Simulation summary

r²SCAN predicts that SrCaIrGaO6 (Cm) (+2% uniaxial strain along [001], other dimensions held) has a net magnetic moment of 0.2 μB/atom.
GGA-PBEsol gives LuNdO2 (R-3m) (on the lattice of GdNdO2) a net magnetic moment of 1.0 μB/atom.
rVV10+SOC predicts that MnMg4STe4 (I-4) has a net magnetic moment of 0.5 μB/atom.
LDA gives Sc2IrCo (P4/mmm) (remark: doubtful: the smearing may have much effect on the result) a net magnetic moment of 0.0 μB/atom.
LDA+U gives FeRb2F5 (P4/mmm) a net magnetic moment of 0.0 μB/atom.
rMS-RPBEl gives Pd3Cr (I4/mmm) a net magnetic moment of 0.8 μB/atom.
LAK gives WCrS6 (P4/nmm) a net magnetic moment of 0.1 μB/atom.
PBEsol+SOC predicts that Ni2Pt2CoMn (P2/m) has a net magnetic moment of 1.1 μB/atom.
r²SCAN predicts that CuGdO2 (R-3m) has a net magnetic moment of 1.8 μB/atom.
HSE gives AlFeRu2 (Fm-3m) (+0.8% biaxial strain in the (110) plane) (remark: not the ground state) a net magnetic moment of 0.8 μB/atom.
r2SCAN+SOC predicts that L12 GaFe3 (-1.5% uniaxial strain along [111]) has a net magnetic moment of 1.8 μB/atom.
MS-B86bl predicts that Mo2InGaO8 (Imm2) (+4.5% shear strain between [001] and [010]) has a net magnetic moment of 0.2 μB/atom.
r²SCAN gives CoIrZrMg (P-43m) a net magnetic moment of 0.2 μB/atom.
mBEEF gives V2ErRb3O8 (P-3m1) (on the lattice of K3ErV2O8) a net magnetic moment of 0.2 μB/atom.
r²SCAN predicts that TiMn2S4 (Cm) (+1.6% biaxial strain in the (001) plane, other dimensions held) has a net magnetic moment of 1.4 μB/atom.
r2SCAN+rVV10 gives MnTlFrF5 (Pmmm) a net magnetic moment of 0.0 μB/atom.